{"formula": "C2Ti2Zr", "sg": "R-3m, #166", "xc": "DFT (LDA)", "density [g/cm³]": 5.49, "energy above competing phases [meV/atom]": 105, "states at Fermi level [per eV per atom]": 0.43}
{"formula": "Heusler Fe2MnSi", "xc": "DFT-r2SCAN", "density [g/cm³]": 7.50, "energy above competing phases [meV/atom]": 85, "cohesive energy [eV/atom]": 4.49, "states at Fermi level [per eV per atom]": 0.58}
{"formula": "AuBaO2", "sg": "C2/m, #12", "xc": "DFT-r2SCAN", "density [g/cm³]": 8.42, "energy above competing phases [meV/atom]": 54, "cohesive energy [eV/atom]": 4.42}
{"formula": "O16SiTi7", "sg": "Pc, #7", "xc": "DFT-r2SCAN", "density [g/cm³]": 4.33, "energy above competing phases [meV/atom]": 50, "cohesive energy [eV/atom]": 6.69}
{"formula": "AgCa7Ce8H48Re8", "sg": "F-43m, #216", "xc": "DFT-r2SCAN", "density [g/cm³]": 6.46, "energy above competing phases [meV/atom]": 2, "cohesive energy [eV/atom]": 3.64}
{"formula": "F6Mn2Sr", "sg": "Pnma, #62", "xc": "r²SCAN+U", "density [g/cm³]": 4.00, "energy above competing phases [meV/atom]": 9}
{"formula": "NaSrBi2", "sg": "C2/m", "case": "no spin", "xc": "DFT-r2SCAN", "density [g/cm³]": 5.82, "cohesive energy [eV/atom]": 2.45, "states at Fermi level [per eV per atom]": 0.29}
{"formula": "Li3Nb4O12V", "sg": "P1, #1", "xc": "DFT-r2SCAN", "density [g/cm³]": 4.94, "energy above competing phases [meV/atom]": 30, "cohesive energy [eV/atom]": 6.20, "states at Fermi level [per eV per atom]": 0.18}
{"formula": "ZrCo2", "sg": "Fd-3m", "xc": "DFT-PBEsol", "density [g/cm³]": 8.82, "energy above competing phases [meV/atom]": -52, "states at Fermi level [per eV per atom]": 1.26, "observed": "density 8.46 g/cm³"}
{"formula": "AlB2-type BaGa2", "sg": "P6/mmm", "xc": "DFT-r2SCAN", "density [g/cm³]": 5.31, "energy above competing phases [meV/atom]": -52, "cohesive energy [eV/atom]": 3.15, "states at Fermi level [per eV per atom]": 0.61}
{"formula": "Ag2BaTe2", "sg": "Pnma, #62", "xc": "r²SCAN+rVV10", "density [g/cm³]": 6.79, "energy above competing phases [meV/atom]": -22, "cohesive energy [eV/atom]": 3.61}
{"formula": "MgHf2N3", "sg": "Pnma", "xc": "r²SCAN+rVV10", "density [g/cm³]": 10.53, "energy above competing phases [meV/atom]": 4, "cohesive energy [eV/atom]": 6.78, "states at Fermi level [per eV per atom]": 0.15}
{"formula": "Ga3Hf3Nb2", "sg": "P63/mcm, #193", "xc": "DFT-r2SCAN", "density [g/cm³]": 10.52, "energy above competing phases [meV/atom]": -60, "cohesive energy [eV/atom]": 5.59, "states at Fermi level [per eV per atom]": 0.36}
{"formula": "BiLiO4Si", "sg": "Pna21, #33", "xc": "DFT-r2SCAN", "density [g/cm³]": 5.78, "energy above competing phases [meV/atom]": 26, "cohesive energy [eV/atom]": 5.13}
{"formula": "ordered La4Sn0.25Si2.75", "sg": "P-4, #81", "xc": "DFT-r2SCAN", "density [g/cm³]": 5.32, "energy above competing phases [meV/atom]": 6, "cohesive energy [eV/atom]": 4.97, "states at Fermi level [per eV per atom]": 0.03}
{"formula": "AgGe2Sr", "sg": "Cmcm, #63", "xc": "DFT-r2SCAN", "density [g/cm³]": 6.15, "energy above competing phases [meV/atom]": 70, "cohesive energy [eV/atom]": 3.49, "states at Fermi level [per eV per atom]": 0.26}